A neutral Ge-on-Mg antisite in MgGeN2 (P3m1) (36-atom cell, from the pure elements) was studied in GGA-PBEsol, where its formation enthalpy equals 2.00 eV.
Within PBE+D3(BJ), the neutral zinc vacancy (site 2 of 2) in ordered Zn₀.₇₅Cd₀.₂₅As₂ (C222) (24-atom cell, from the pure elements) (remark: doubtful: it includes the strain energy of another functional's geometry) is found to have a formation enthalpy of 2.04 eV.
Within LAK, a neutral indium-on-gallium antisite defect in Al2 Ga1 In1 N4 (Pm) (32-atom cell, from the pure elements) (remark: doubtful: it includes the strain energy of another functional's geometry) is found to have a formation enthalpy of 1.84 eV.
Within GGA-PBEsol, the neutral silicon vacancy (site 2 of 2) in Si4 Ta1 Ti3 (Pmmm) (32-atom cell, from the pure elements) (remark: doubtful: it includes the strain energy of another functional's geometry) is found to have a formation enthalpy of 2.53 eV.
Within GGA-PBEsol, a neutral aluminum interstitial in Al1 As1 P1 Sc1 (Pmn2₁) (32-atom cell, from the pure elements) is found to have a formation enthalpy of -0.06 eV.
A neutral Ga vacancy (site 2 of 4) in Ga3AlSb2As2 (Pmm2) (32-atom cell, from the pure elements) was studied in PET-OMat-S (machine-learned potential), where its formation enthalpy equals 1.82 eV.
Within SCAN, the neutral iridium vacancy in A15 Nb₃Ir (32-atom cell, Nb-rich) (remark: doubtful: it includes the strain energy of another functional's geometry) is found to have a formation enthalpy of 3.64 eV.
The neutral oxygen vacancy (site 2 of 4) in ordered Zr₀.₂₅Ti₀.₇₅O₂ (P2/m) (48-atom cell, from the pure elements) was studied in WC (remark: doubtful: it includes the strain energy of another functional's geometry), where its formation enthalpy equals 5.07 eV.
The neutral oxygen vacancy (next to 2 Ta) in K3 Nb1 O9 Ta2 (P3̄m1) (30-atom cell, from the pure elements) was studied in MACE-MPA-0+D3(BJ) (machine-learned potential), where its formation enthalpy equals 5.35 eV.
A neutral silicon-on-carbon antisite defect (site 5 of 5) in C5 Si4 Ta1 (R3m) (40-atom cell, from the pure elements) was studied in GGA-PBEsol, where its formation enthalpy equals 3.30 eV.
Within LDA, a neutral Sb-on-In antisite (next to 1 As and 3 Sb) in In2AsSb (P3m1) (36-atom cell, from the pure elements) (remark: doubtful: it includes the strain energy of another functional's geometry) is found to have a formation enthalpy of 1.30 eV.
Within revPBE+D3(BJ), a neutral selenium-on-silicon antisite defect in a sheet of C1 Hg1 Se1 Si1 (under +1.5% of biaxial strain in its plane, 36-atom cell, from the pure elements) (remark: doubtful: it includes the strain energy of another functional's geometry) is found to have a formation enthalpy of -1.22 eV.